Calculated properties

MnCu5Al (P4/mmm); HSE (remark: not the ground state); E_f 0.07 eV per atom
BaCo2Ge (P63/mmc); SevenNet-l3i5 (machine-learned potential); E_f -0.28 eV per atom
C28H18P6 (P-1); LDA (remark: doubtful: it includes the strain energy of another functional's geometry); E_f 0.22 eV per atom
Au4Sn (I4/m); r²SCAN; E_f 0.00 eV per atom
FeCo4Ni3 (Pmm2); SevenNet-0 (machine-learned potential); E_f 0.01 eV per atom
Pb2Cd2SnSe5 (P-1), P-1 order with 50% unlike pairs; GGA-PBEsol; E_f -0.48 eV per atom
Zr3SiP (Cmcm); GGA-PBEsol; E_f -1.02 eV per atom
ZrS2O6 (P-3m1); LDA; E_f -2.20 eV per atom
Pu2InSi (P4/mmm); BEEF-vdW (remark: not the ground state); E_f -0.34 eV per atom
C23H12F3NO6Te4 (P-1); optB88-vdW (remark: doubtful: it includes the strain energy of another functional's geometry); E_f -0.26 eV per atom
Sr6AsP2At3 (C2/c); GGA-PBEsol; E_f -1.42 eV per atom
Hf3ScP2 (P-4m2); r²SCAN; E_f -0.93 eV per atom
Ni2CoTaO6 (R3); r²SCAN+rVV10 (remark: doubtful: it includes the strain energy of another functional's geometry); E_f -1.85 eV per atom
B2Al5P7 (R3m); GGA-PBEsol; E_f -0.31 eV per atom
Nb2MoNi (P4/mmm); r²SCAN; E_f -0.09 eV per atom
Zr4RuRh (P4/mmm); PET-OMat-S (machine-learned potential); E_f -0.49 eV per atom